At the PBE0-D3(BJ) level, gaseous MoEt5 shows a min. d(Mo-C) (central atom–ligand) of 2.123 angstrom, a longest Mo-C bond length, centre to ligand of 2.154 angstrom, a q(Mo) of the central atom, IAO of 1.12 e and a QTAIM atomic charge q(Mo) at the central atom of 1.63 e. According to DD-r2SCAN, $\mathrm{V_{Al}}$ in AlN (aluminum nitride) (total spin moment of 2 μB in the +1 charge state and 3 μB in the 0 charge state) (remark: may be a broken-symmetry spin state) has a (0/1+) charge transition level above the VBM of 1.66 eV and a (0/1+) charge transition level below the CBM of 4.99 eV. According to ωB97M-V//ωB97X-D3(BJ), the gas-phase dissociation WOS → WS + O (remark: not checked against measurements; a ground state's spin is unsure; spin-contaminated) has a ΔE$_{diss}$(0 K) of 6.84 eV. According to HSE06 on r2SCAN geometries, an O atom (bonded to 1 In and 2 Ga; 3.67 Å from the defect) at interstitial H (charge +1; as a hydroxyl; nearest metals In at 2.5 Å, Ga at 2.7 Å, In at 2.7 Å, In at 2.9 Å and Ga at 2.9 Å) in non-crystalline In–Ga–Zn oxide with [In]:[Ga]:[Zn] = 2:1:2 (remark: such values missed their lab check; a learned potential made the glass) has a ¹⁷O quadrupolar coupling constant C_Q of 4.68 MHz. According to RPBE, Si substituting for Cu at the metastable form of the coincidence interface of Al-terminated θ-CuAl2(001) with Ta-terminated WC-type TaN(0001) (interfacial solute density of one atom per 1.08 nm², 3:15 surface cells in coincidence at 15°, TaN side strained by 0.1% and -3.7%) (remark: the same calculation in r2SCAN missed its lab check; an idealized interface, with no sites tried inside the TaN; the clean interface may be only metastable; the fracture surfaces are metastable; a lower, rearranged form isn't counted; the conductor would break within itself first) has a Rice-Wang change in cleavage work per impurity atom (negative when embrittling), impurity left on the CuAl$_2$ side of the cleaved interface of 0.26 eV. At the rev-vdW-DF2 level, the reaction AlH2(CH3)* → AlH(CH3)* + H* on Al/Sc-terminated Al3Sc(111) (remark: this method missed its lab check) shows an E$_{TS}$ − E$_{IS}$, with the adsorbed reactant as initial state of 0.00 eV and a transition-state level on the energy profile, with the gas-phase reactant as zero of -1.98 eV. At the ωB97M-V/SMD//B3LYP-D4 with no outer waters level, aqueous [Zr(O2)(OH)3(H2O)]⁻ (roughly trigonal prismatic, singlet, ligand bound by 2 O; ligand, in any protonation state: peroxide) shows a Wiberg bond order between zirconium and the coordinating oxygen of the ligand of 0.66, a min. Zr–O(hydroxo) Wiberg bond order (WBO) of 0.71, a maximum Zr–OH Wiberg bond index of 0.72 and a Zr–O(H2O) WBI of 0.23. According to r2SCAN on r2SCAN+rVV10 geometries, a Cl atom (bonded to In; accepting an H bond from O; one of 3 alike) of intact adsorbed InCl3 on α-Al$_2$O$_3$ (0001) (hydroxylated, bridging OH: 15.3 nm⁻²) (0.73 nm⁻² coverage) has a Bader charge on Cl in the ground state of -0.63 e, a Cl Bader charge (core-hole state, incl. hole charge) of 0.09 e, an increase in the adsorbate's Bader electron population with the core hole (an overestimate of the charge transfer) of 0.16 and a spread of the Cl 2p3/2 initial-state shifts across like atoms (highest minus lowest) of 0.14 eV. At the DFT (PBEsol) level, Hf$_{0.5}$Zr$_{0.5}$O$_2$:Ca (Pca2₁, 6.25% cation-site substitution, 3.12% of O sites vacant for charge balance) ((111) film, equibiaxial strain 0%, one SQS realization, cell contents Hf$_{15}$Zr$_{15}$Ca$_2$O$_{62}$) (remark: not checked against measurements) shows an a of 5.243 angstrom, a b-axis lattice constant of 5.042 angstrom and a lattice constant c of 5.101 angstrom. At the rev-vdW-DF2 level, SiF$_3$I_ads → SiF$_3$_ads + I_ads on silicon-terminated TiSi$_2$(111) with the C54 structure shows a length of the breaking Si-I bond in the transition state of 2.61 angstrom, a ν‡ (magnitude of the imaginary frequency, fixed slab) of 75 cm⁻¹, a net adsorbate charge at the transition state from Bader analysis of -0.20 e and a ZPE(TS) − ZPE(reactant state) of -0.02 eV. At the rev-vdW-DF2//r2SCAN+rVV10 level, an inhibitor layer of diethyl sulfide (bound by Et2S → Et2S*) on amorphous HfO2 with 6.7 OH per nm² (1.19 nm² cell) (remark: r2SCAN+rVV10 missed its lab check on layers' densities and losses; one patch of a glass that a learned potential made; this layer may not form) shows a saturation coverage, until sites run out or further molecules gain over 0.5 eV less than the first of 2.5 molecules per nm². According to RPBE, Cu-for-Co substitution at the Σ5 (310)[001] STGB of fluorite CoSi$_2$ (0.89 nm² per solute atom) (remark: not checked against measurements; the host has moments that may be an artifact; the fracture surfaces are metastable) has a Rice-Wang change in work of separation per solute atom, solute at its most stable site on either fracture surface (negative if embrittling) of -0.56 eV.